Computed values

Compound	Symmetry	Case	Functional	Remark	Result
SiH2Br2 on Si-terminated Mo5Si3(110)	-	-	rev-vdW-DF2	-	change in zero-point vibrational energy (ZPVE) upon adsorption -0.04 eV; q_ads (Bader) -0.47 e; adsorption-induced work function shift Δφ for a surface area of 1.01 nm² per adsorbate 0.17 eV; harmonic ν_max of the adsorbate 1598 cm⁻¹
α-cristobalite SiO2(101) with 4.9 single silanols per nm²	-	reaction O-B(NMe2)2* + H2O → O-B(NMe2)(OH)* + HNMe2 (co-reactant's ligand exchange; following O-H* + B(NMe2)3 → O-B(NMe2)2* + HNMe2; the grafted B is bonded to one O of the surface), 1.63 nm² cell	HSE06-D3(BJ)//r2SCAN+rVV10 with a CCSD(T) cluster correction	not checked against measurements	E_ads before reaction (negative = bound) -0.70 eV; reaction energy after byproduct desorption, relative to the separated reactants -0.23 eV; reaction energy ΔE_r before product desorption, referenced to the separated reactants -0.93 eV; gaseous product desorption energy 0.70 eV
the first transition state in the aqueous cleavage of the Ga-O bond of GaCl2(H2O)-OGa(OH)2(H2O) (a cluster model of Ga2O3) by HF with H3O⁺	-	3 further explicit waters, etchant at 1 mol/L, its parts already together, a path on which the metal first binds the new group; at this point: Ga-F forms	ωB97M-V/SMD//B3LYP-D4	-	Wiberg bond index of the Ga–O bond to the leaving group 0.49; charge of the central Ga in Knizia's intrinsic atomic orbital scheme 1.06 e; IAO-derived partial atomic charge on the O being displaced -0.80 e; WBI of the forming Ga–F bond 0.13
AlF3(s)	R-3c	etch reaction AlF3(s) + 3 Hdmae(g) → Al(dmae)3(g) + 3 HF(g) (dmae = 2-dimethylaminoethoxide)	rev-vdW-DF2//r2SCAN+rVV10	only r2SCAN+rVV10 has a lab check's verdict	overall reaction energy, normalised to the number of atoms removed 2.74 eV
Ca-Sn co-doped h-BN-like AlN (16.7% Ca, 16.7% Sn of cation sites), constrained to be planar	-	unstressed, disorder represented by a single Al32Ca8Sn8N48 quasirandom cell	HSE06 on r2SCAN+rVV10 geometries	this method missed its lab check	calculated bandgap energy (counting any defect levels) 2.09 eV
YAG (Y3Al5O12)	-	Pd at the Y position (PdY)	r²SCAN	-	r_min(Pd–O), charge state q = +2 2.00 angstrom; Pd off-site displacement, q = +2 0.46 angstrom; r_min(Pd–O), charge state q = -2 2.18 angstrom; Pd off-site displacement, q = -2 0.74 angstrom; r_min(Pd–O), charge state q = -3 2.26 angstrom; Pd off-site displacement, q = -3 0.71 angstrom
cubic (zinc-blende) ZnS(110) with a 1:1 H2S:top-layer Zn ratio, one third of the H2S split to SH + H	-	C atom (in C2H6Al; bonded to 3 H and Al; one of 2 alike) of the adsorbed product of the step S-H* + AlMe3 → S-AlMe2* + CH4, surface coverage 0.82 nm⁻²	r2SCAN on r2SCAN+rVV10 geometries	the surface is metastable, as it has a lower form; the product may have lower forms	ground-state partial charge on C from Bader analysis -0.72 e; Bader charge on C in the core-hole state, including the charge of the hole -1.35 e; gain in QTAIM electron population of the adsorbate due to the core hole (exaggerates the charge transfer) 0.13; max–min spread in initial-state C 1s chemical shifts among like atoms 0.09 eV
amorphous In-Zn-O with In:Zn = 1:5	-	O atom (bonded to 1 In and 3 Zn; 3.10 Å from the defect) at an O vacancy holding one H (charge +1; as H on metal; the missing O was bonded to 1 In and 3 Zn; nearest metals Zn at 2.1 Å, Zn at 2.2 Å, Zn at 2.4 Å, In at 2.4 Å and Zn at 3.1 Å)	r²SCAN	not checked against measurements; a learned potential made the glass; without the cell's charged background, about 0.2 eV higher per unit of positive charge; with the core hole its sign may differ	O 1s XPS binding energy shift (initial-state approximation) referenced to the mean of all O sites in the defect-free film 0.22 eV; initial-state O 1s core-level binding energy shift relative to the same atom in the defect-free structure 0.17 eV